DFT results

compound, symmetry, theory, remark, heat of formation [eV/atom]
Nb3MoCN2, "Imm2, No. 44", MS-B86bl, doubtful: it includes the strain energy of another functional's geometry, -0.65
Y2ZnAl, Imm2, vdW-DF3-opt1, -, -0.36
LaSnC, P4/nmm, DFT-r2SCAN, -, 0.27
In3GaSeS3, Pm, LAK, doubtful: it includes the strain energy of another functional's geometry, -0.77
TiRh2Ni, "P4/mmm, No. 123", RPA@r2SCAN, -, -0.56
HgGaSSe, R3m, r2SCAN+D3(BJ), -, -0.23
ZrIr2Zn, "P4/mmm, No. 123", vdW-DF3-opt1, -, -0.67
ZrTi2N3, P-6m2, r2SCAN+SOC, -, -1.79